Computed values

pristine Mo(110), C atom (bonded to 2 O and C, and to Mo of the surface) of intact adsorbed acetic acid, coverage 0.89 per nm²
functional: PBEsol ΔSCF on r2SCAN+rVV10 geometries
remark: not checked against measurements
core-level C 1s binding-energy shift (relative to C bonded to 2 O and C in gaseous AcOH, after adding the adsorbate-free surface's work function): -3.72 eV

(101) surface of α-cristobalite SiO2 with a single-silanol density of 4.9 nm⁻², C atom (in C5H15N2Si; bonded to 3 H and N; one of 4 alike) of the adsorbed product of the step O-H* + SiMe2(NMe2)2 → O-SiMe(NMe2)2* + CH4, coverage 0.61 per nm²
functional: r2SCAN ΔSCF on r2SCAN+rVV10 geometries
remark: not checked against measurements; the product may have lower forms
core-level C 1s binding-energy shift (relative to C bonded to 3 H and N in gaseous SiMe2(NMe2)2): 0.10 eV
initial-state part of the C 1s shift (relative to C bonded to 3 H and N in gaseous SiMe2(NMe2)2): 0.74 eV
final-state (screening) part of the C 1s shift (relative to C bonded to 3 H and N in gaseous SiMe2(NMe2)2): -0.64 eV

hydroxylated monoclinic HfO2(-111), with 2.3 terminal OH and 2.3 bridging OH per nm², C atom (in C4H12NSi; bonded to 3 H and Si; one of 2 alike) of the adsorbed product of the step O-H* + SiMe2(NMe2)2 → O-SiMe2(NMe2)* + HNMe2, coverage 0.76 per nm²
functional: r2SCAN ΔSCF on r2SCAN+rVV10 geometries
remark: not checked against measurements; the product may have lower forms
core-level C 1s binding-energy shift (relative to C bonded to 3 H and Si in gaseous SiMe2(NMe2)2): -0.23 eV
initial-state part of the C 1s shift (relative to C bonded to 3 H and Si in gaseous SiMe2(NMe2)2): 0.59 eV
final-state (screening) part of the C 1s shift (relative to C bonded to 3 H and Si in gaseous SiMe2(NMe2)2): -0.82 eV

bare CoSi2(111) slab whose topmost trilayer is Si–Co–Si, C atom (bonded to 3 H and Si; one of 3 alike) of intact adsorbed SiMe3(NMe2), coverage 0.91 per nm²
functional: PBEsol ΔSCF on r2SCAN+rVV10 geometries
remark: not checked against measurements; the hole is probably overscreened in this small cell
core-level C 1s binding-energy shift (relative to C bonded to 3 H and Si in gaseous SiMe3(NMe2), after adding the adsorbate-free surface's work function): -0.17 eV

amorphous Si3N4 with areal densities of 4.3 × 10¹⁴ NH2/cm² and 4.3 × 10¹⁴ NH/cm², C atom (bonded to 3 H and N; C-N 1.48 Å; one of 7 alike) of intact adsorbed Hf(NMe2)4, coverage 0.86 per nm²
functional: PBEsol ΔSCF on r2SCAN+rVV10 geometries
remark: not checked against measurements; one small patch, and a learned potential made the glass; the surface is metastable, as it has a lower form; a bond of the surface opens
core-level C 1s binding-energy shift (relative to C bonded to 3 H and N in gaseous Hf(NMe2)4): -1.21 eV

clean (100) surface of silicon with p(2×2) ordering of buckled dimers, C atom (in C4H10Al; bonded to 3 H and C; one of 2 alike) of reacted AlEt3 (split into C4H10Al (on Si) and C2H5 (on Si)), coverage 0.85 per nm²
functional: HSE06 ΔSCF on r2SCAN+rVV10 geometries
remark: not checked against measurements; other products may be lower
core-level C 1s binding-energy shift (relative to C bonded to 3 H and C in gaseous AlEt3): -0.96 eV

TiSi2(001) (Strukturbericht C54, clean surface), C atom (bonded to 2 H, C and Al, and to Ti of the surface) of intact adsorbed AlEt3, coverage 0.64 per nm²
functional: RPBE ΔSCF on r2SCAN+rVV10 geometries
remark: not checked against measurements; the thin slab distorts; the surface is metastable, as it has a lower form
core-level C 1s binding-energy shift (relative to C bonded to 2 H, C and Al in gaseous AlEt3, after adding the adsorbate-free surface's work function): -1.61 eV

4H-SiC, F_C, 4H polytype, charge -1, on the C site with 4 Si at 1.88 to 1.90 Å, atom: C with 4 Si at 1.85 to 1.89 Å, 2.6 Å from the defect
functional: r2SCAN ΔSCF
remark: such values missed their lab check
core-level C 1s binding-energy shift (relative to the same site in the perfect crystal): -0.54 eV
core-level C 1s binding-energy shift (relative to the mean over C's sites in the perfect crystal): -0.51 eV
initial-state part of the C 1s shift (relative to the same site in the perfect crystal): -0.47 eV
final-state (screening) part of the C 1s shift (relative to the same site in the perfect crystal): -0.07 eV

Ru(0001) with 1 ML of H in fcc sites, C atom (in CH4, which has no bond to the surface; bonded to 4 H) of reacted CH3 (turned into CH4 (with H from the slab, with no bond to the surface)), coverage 0.99 per nm²
functional: PBEsol ΔSCF on r2SCAN+rVV10 geometries
remark: not checked against measurements; other products may be lower
core-level C 1s binding-energy shift (relative to C bonded to 4 H in gaseous CH4, after adding the adsorbate-free surface's work function): -1.84 eV

bare α-Al2O3(0001), C atom (in C3H5O2; bonded to 3 H and C) of reacted EtCOOH (split into C3H5O2 (on Al) and H (on O)), coverage 0.73 per nm²
functional: PBEsol ΔSCF on r2SCAN+rVV10 geometries
remark: not checked against measurements; other products may be lower
core-level C 1s binding-energy shift (relative to C bonded to 3 H and C in gaseous EtCOOH): -0.62 eV

bare W(110), C atom (in CO; bonded to O, and to 3 W of the surface) of reacted tricarbonyl(2,3-dimethylbutadiene)ruthenium (split into C8H10O2Ru (on W) and CO (on W)), coverage 0.88 per nm²
functional: PBEsol ΔSCF on r2SCAN+rVV10 geometries
remark: not checked against measurements; other products may be lower
core-level C 1s binding-energy shift (relative to C bonded to O and Ru in gaseous Ru(dmbd)(CO)3, after adding the adsorbate-free surface's work function): -2.72 eV

4H-SiC substrate with its polar faces covered by nitrided SiO2, C atom (bonded to 1 H at 1.10 Å and 3 Si at 1.92 to 2.15 Å; 2.2 Å from the defect's centre; 0.9 Å into the amorphous SiO2 from the interface at the Si face (0001) of 4H-SiC) at an O vacancy (charge +2; 2.0 Å into the amorphous SiO2 from the interface at the Si face (0001) of 4H-SiC) in a stack
functional: PBEsol ΔSCF on HSE06 geometries
remark: atoms' shifts narrowly missed their lab check; one small model of the interface; atoms move off their sites
core-level C 1s binding-energy shift (relative to the same atom without the defect): 0.85 eV
initial-state part of the C 1s shift (relative to the same atom without the defect): 0.78 eV
final-state (screening) part of the C 1s shift (relative to the same atom without the defect): 0.07 eV

Al2O3 on a 4H-SiC(0001) substrate, C atom (bonded to 3 Si at 1.86 to 1.88 Å and 1 Al at 2.12 Å; 2.9 Å from the defect's centre; 0.8 Å into the 4H-SiC from the interface at the C face (000-1) of 4H-SiC) at a C dangling bond (backed by three Si) (charge -1; 0.9 Å into the 4H-SiC from the interface at the C face (000-1) of 4H-SiC) in a stack
functional: PBEsol ΔSCF on HSE06 geometries
remark: atoms' shifts narrowly missed their lab check; one small model of the interface
core-level C 1s binding-energy shift (relative to the same atom without the defect): -0.76 eV
initial-state part of the C 1s shift (relative to the same atom without the defect): -0.71 eV
final-state (screening) part of the C 1s shift (relative to the same atom without the defect): -0.05 eV

amorphous InGaZnO4 with 6.9 OH per nm², C atom (in C5HF6O2; bonded to O and 2 C; one of 2 alike) of reacted hexafluoroacetylacetone (enol) (split into C5HF6O2 (on Ga) and H (on O)), coverage 0.86 per nm²
functional: PBEsol ΔSCF on r2SCAN+rVV10 geometries
remark: not checked against measurements; one small patch, and a learned potential made the glass; the surface is metastable, as it has a lower form; other products may be lower; less sure, as electrons probably drifted into a level that the hole pulls down
core-level C 1s binding-energy shift (relative to C bonded to O and 2 C in gaseous Hhfac, 1.23, 1.43 and 1.54 Å from its heavy neighbours): -1.99 eV

bare, unpassivated (100) TiN, C atom (bonded to 3 H and Ga, and to Ti of the surface) of intact adsorbed GaMe3, coverage 0.86 per nm²
functional: RPBE ΔSCF on r2SCAN+rVV10 geometries
remark: not checked against measurements; the hole is probably overscreened in this small cell
core-level C 1s binding-energy shift (relative to C bonded to 3 H and Ga in gaseous GaMe3, after adding the adsorbate-free surface's work function): -2.38 eV

p(2×2)-O/Ir(111) (0.25 ML, fcc hollow), C atom (in C10H10Co2O4; bonded to O and 2 Co, and to Ir of the surface) of reacted dicobalt hexacarbonyl tert-butylacetylene (split into C10H10Co2O4 (on Ir), CO (on Ir and O) and CO2 (with O from the slab, with no bond to the surface)), coverage 0.98 per nm²
functional: PBEsol ΔSCF on r2SCAN+rVV10 geometries
remark: not checked against measurements; other products may be lower
core-level C 1s binding-energy shift (relative to C bonded to O and Co in gaseous CCTBA, after adding the adsorbate-free surface's work function): -1.87 eV

bare NiSi(010), in the setting Pnma, whose b is the shortest axis, C atom (bonded to 2 C and O, and to Ni of the surface) of intact adsorbed acetylacetone (enol), coverage 0.89 per nm²
functional: r2SCAN ΔSCF on r2SCAN+rVV10 geometries
remark: not checked against measurements; the thin slab distorts; the surface is metastable, as it has a lower form
core-level C 1s binding-energy shift (relative to C bonded to O and 2 C in gaseous Hacac, 1.31, 1.38 and 1.49 Å from its heavy neighbours, after adding the adsorbate-free surface's work function): -1.93 eV
initial-state part of the C 1s shift (relative to C bonded to O and 2 C in gaseous Hacac, 1.31, 1.38 and 1.49 Å from its heavy neighbours, after adding the adsorbate-free surface's work function): 1.17 eV
final-state (screening) part of the C 1s shift (relative to C bonded to O and 2 C in gaseous Hacac, 1.31, 1.38 and 1.49 Å from its heavy neighbours, after adding the adsorbate-free surface's work function): -3.10 eV

bare, unpassivated (10-10) AlN, C atom (in CF; bonded to F, and to N and Al of the surface) of reacted CF2 (split into CF (on Al and N) and F (on Al)), coverage 1.08 per nm²
functional: PBEsol ΔSCF on r2SCAN+rVV10 geometries
remark: not checked against measurements; other products may be lower; less sure, as electrons probably drifted into a level that the hole pulls down
core-level C 1s binding-energy shift (relative to C bonded to 2 F in gaseous CF2): -6.26 eV

hydroxylated (010) surface of β-Ga2O3 with OH densities of 5.8 nm⁻² (terminal) and 5.8 nm⁻² (bridging), C atom (in C2H6Ga; bonded to 3 H and Ga; one of 2 alike) of the adsorbed product of the step O-H* + GaMe3 → O-GaMe2* + CH4, coverage 0.73 per nm²
functional: PBEsol ΔSCF on r2SCAN+rVV10 geometries
remark: not checked against measurements; the product may have lower forms
core-level C 1s binding-energy shift (relative to C bonded to 3 H and Ga in gaseous GaMe3): -1.18 eV